DFT results

a single Na adatom on monolayer 1T-ZrS2 | rev-vdW-DF2 (remark: the same calculation in r2SCAN+rVV10 missed its lab check on metal adatoms) | adsorption energy from the free atom (negative if bound) -2.500 eV
Ga/InAs(110) (single adatom, bare surface) | r2SCAN+rVV10 (remark: this method missed its lab check on metal adatoms) | adsorption energy from the free atom (negative if bound) -2.023 eV